Computed values

- wurtzite aluminium nitride, chlorine interstitial (Clᵢ), charge state +1: PBEsol (partly with r2SCAN force constants) + T-matrix (remark: not checked against measurements; the defect's scattering is probably a little low; a charged defect's resonance can depend on the cell's size) frequency of the lowest phonon-scattering resonance, sharp or broad, determined from scattering phase shifts 3.9 THz
- 4H-carborundum, palladium-on-silicon substitution (Pd_{Si}), 4H host, defect with net charge +2 on the hexagonal silicon lattice site: HSE06 (partly with r2SCAN force constants) + T-matrix (remark: not checked against measurements; the defect's scattering is probably a little low; a charged defect's resonance can depend on the cell's size; from a small supercell, whose images affect the defect strongly) frequency of the lowest phonon-scattering resonance, sharp or broad, determined from scattering phase shifts 4.3 THz
- 3C-gallium(III) phosphide, hydrogen interstitial (Hᵢ), charge state +1: HSE06 (partly with r2SCAN force constants) + T-matrix (remark: not checked against measurements; the defect's scattering is probably a little low; a charged defect's resonance can depend on the cell's size; rough, as an atom is too loosely held to be harmonic) frequency of the lowest phonon-scattering resonance, sharp or broad, determined from scattering phase shifts 2.0 THz
- alpha-aluminium oxide (R3̄c, No. 167), nitrogen-on-oxygen substitution (N_{O}), net charge +5, off-centre N in the optimised geometry, akin to an interstitial with an adjacent vacancy: r2SCAN + T-matrix (remark: not checked against measurements; the defect's scattering is probably a little low; a charged defect's resonance can depend on the cell's size) frequency of the lowest phonon-scattering resonance, sharp or broad, determined from scattering phase shifts 5.0 THz